Pd5Au2O8 [P21/c] | DFT-PBEsol | net magnetic moment μ 0.00 μ_B/atom
ordered Mg0.5Zn0.5Cu [Fm-3m] | DFT-r2SCAN | net magnetic moment μ 0.00 μ_B/atom
TlSrAl3O6 [P-43m] | DFT-r2SCAN | net magnetic moment μ 0.00 μ_B/atom
CaCoTi2O6 [R3] | r²SCAN+U | net magnetic moment μ 0.00 μ_B/atom
CsCdAlSb2 [Pnma] | HSE06+D3 | net magnetic moment μ 0.00 μ_B/atom
LiAu2Sb [Pmmn] | DFT-r2SCAN | net magnetic moment μ 0.00 μ_B/atom
Mg4Sc2Zr3N9 [Immm] | DFT-r2SCAN (remark: the magnetic order is undecided) | net magnetic moment μ 0.00 μ_B/atom
NiPd4O5 [Cccm] | r²SCAN+U | net magnetic moment μ 0.00 μ_B/atom
ordered Rb0.25K0.75Si2 [P6/mmm] | DFT-r2SCAN | net magnetic moment μ 0.00 μ_B/atom
HgBe3F6 [Cm] | r²SCAN+rVV10 | net magnetic moment μ 0.00 μ_B/atom
Cu3Hg2Ga3Ge4Te16 [P2] | DFT-HSE06 | net magnetic moment μ 0.00 μ_B/atom
Li2PdO2 [Immm] | DFT-PBEsol | net magnetic moment μ 0.00 μ_B/atom
LaTl2 [P63/mmc] | DFT-PBEsol | net magnetic moment μ 0.00 μ_B/atom
Sr9O7 [R-3m] | DFT-PBEsol | net magnetic moment μ 0.00 μ_B/atom
Zr4CN3 [I4/mmm] | DFT-PBEsol | net magnetic moment μ 0.00 μ_B/atom
Sr2BiI [Fd-3m] | r²SCAN+rVV10 | net magnetic moment μ 0.00 μ_B/atom